Computed values

CdSnO3 [Pnma], V substituting for Sn, 1 in 8; vdW-DF-cx; total magnetic moment per cell: 0.926 μB; maximum spin magnetic moment on a single atom: 0.875 μB
AgNCO [P21/m, No. 11], Sn_N, 1 out of 8; mTASK; total magnetic moment per cell: 1 μB; maximum spin magnetic moment on a single atom: 0.307 μB
cristobalite-type PNO [I212121, No. 24], V_N (q = 0), calculated in a cell of 48 atoms; r²SCAN; total magnetic moment per cell: 1 μB; maximum spin magnetic moment on a single atom: 0.120 μB
Si2CN4 [Aea2], Rh substituting for Si, 25% Rh; r2SCAN+D3(BJ)-ATM; total magnetic moment per cell: 1 μB; maximum spin magnetic moment on a single atom: 0.396 μB
CrIn2Se4 [Imma], neutral In-on-Se antisite (next to 2 Cr and 2 In), 28-atom cell; HSE12s; total magnetic moment per cell: 14.68 μB; maximum spin magnetic moment on a single atom: 3.621 μB
bismuth orthosilicate (Bi4Si3O12) [I-43d, No. 220], Re_Si, 1 out of 6; PBEsol; total magnetic moment per cell: 0.999 μB; maximum spin magnetic moment on a single atom: 0.706 μB
cesium manganese tribromide (CsMnBr3) [P63/mmc, No. 194], V_Br (q = 0), calculated in a cell of 30 atoms; r2SCAN+rVV10 (remark: not the ground state); total magnetic moment per cell: 29 μB; maximum spin magnetic moment on a single atom: 4.490 μB
Cd3ZnSe2Te2 [Pm, No. 6], V_Cd (q = 0) (site 3 of 3), calculated in a cell of 32 atoms; SOGGA (remark: doubtful: the moment doesn't fit the electron count, so bands are partly filled on this k-mesh); total magnetic moment per cell: 0.592 μB; maximum spin magnetic moment on a single atom: 0.086 μB
cubic perovskite strontium metasilicate, Zr_Sr, 1 out of 8; r²SCAN (remark: doubtful: the moment doesn't fit the electron count, so bands are partly filled on this k-mesh); total magnetic moment per cell: 1.514 μB; maximum spin magnetic moment on a single atom: 1.130 μB
iron sesquioxide (Fe2O3) [R-3c, No. 167], Be_Fe, dopant: Be, 25%; HSE06; total magnetic moment per cell: 4 μB; maximum spin magnetic moment on a single atom: 1.388 μB
RuNi6Cu [P4/mmm, No. 123], Cu_Ru (q = 0), calculated in a cell of 32 atoms; r²SCAN (remark: doubtful); total magnetic moment per cell: 19.92 μB
Mn2Cl2BrI [Cm], neutral I vacancy, 24-atom cell; DD-RSH-CAM; total magnetic moment per cell: 1 μB; maximum spin magnetic moment on a single atom: 4.718 μB
zinc(II) sulfide (ZnS) [P3m1, No. 156], Na_Zn (site 2 of 8), 1 out of 24; r2SCAN+D3(BJ)-ATM (remark: doubtful); total magnetic moment per cell: 0.000 μB; maximum spin magnetic moment on a single atom: 0.000 μB
ZrVO4 [P2/c], neutral H interstitial, 24-atom cell; r²SCAN; total magnetic moment per cell: 5 μB; maximum spin magnetic moment on a single atom: 1.432 μB
Sr4HgPb2 [R-3m], In substituting for Pb, 1 in 8; r2SCAN+rVV10 (remark: doubtful); total magnetic moment per cell: 0.376 μB; maximum spin magnetic moment on a single atom: 0.101 μB
GaAlO3 [Cm, No. 8], Pb_Ga (site 2 of 3), 1 out of 9; r2SCAN+rVV10; total magnetic moment per cell: 1 μB; maximum spin magnetic moment on a single atom: 0.212 μB